Computed values

r²SCAN predicts that an O dangling bond (backed by one Ge) with F in place of the O near the interface of GeO2 on Ge(001) (a-GeO₂ side of interface 2, d = 5.0 Å) (remark: one site in one model; shallow levels aren't counted) has a q for all EF within the Ge band gap of 0.00 e.